Within PBE, orthorhombic PtNi3Si4 (Pmc2_1, orthorhombic) (+1% [100] uniaxial strain) is found to have a longest distance from Ni to its first shell of neighbours of 2.819 Å and a mean transverse strain of -0.381 %.

monoclinic NiCu3Al3 (Cm, monoclinic) (-1.5% [010] uniaxial strain) was studied in PBEsol, where its longest distance from Ni to its first shell of neighbours equals 3.077 Å and its mean transverse strain equals 0.807 %.

FeCoNi (Amm2) (+1.5% biaxial strain in the (001) plane) was studied in PBEsol, where its longest distance from Ni to its first shell of neighbours equals 2.503 Å and its strain normal to the (001) plane equals -1.259 %.

orthorhombic PdNiGe2 (Pmn2_1, orthorhombic) (+2% [010] uniaxial strain) was studied in PBE, where its longest distance from Ni to its first shell of neighbours equals 3.043 Å.

monoclinic Ti2Ni2GeSi3 (Pm, monoclinic) (-1% [100] uniaxial strain) was studied in PBE, where its longest distance from Ni to its first shell of neighbours equals 2.485 Å and its mean transverse strain equals 0.411 %.

Within PBEsol, orthorhombic MgNi2P (Pnma, orthorhombic) (+1% [001] uniaxial strain) is found to have a longest distance from Ni to its first shell of neighbours of 2.840 Å and a mean transverse strain of -0.295 %.

Within PBE, orthorhombic NiSi (nickel monosilicide) (Pmmn, orthorhombic) (under biaxial strain of +1.5% in the (001) plane) is found to have a longest distance from Ni to its first shell of neighbours of 2.701 Å and a strain normal to the (001) plane of -0.810 %.

monoclinic Ni3Sn2Sb2 (C2/m, monoclinic) (+3% [001] uniaxial strain) was studied in LDA, where its longest distance from Ni to its first shell of neighbours equals 2.826 Å and its mean transverse strain equals -0.994 %.